{"compound": "H-covered 4H-SiC(0001) with bilayer steps, apart from the reacting sites", "system": "reaction NH2* → NH2(g) (desorption of a radical) at a surface C atom at a step's edge, H on an adjacent C, 2.62 nm² surface cell", "method": "r2SCAN+rVV10", "remark": "not checked against measurements", "reaction energy for desorption [eV]": 3.01}
{"compound": "H-passivated GaN(000-1)", "system": "reaction H* → H(g) (desorption of a radical) at a surface N atom, H on 3 of every 4 surface atoms, 1.05 nm² slab cell", "method": "HSE06-D3(BJ)//r2SCAN+rVV10", "remark": "not checked against measurements", "reaction energy for desorption [eV]": 4.85}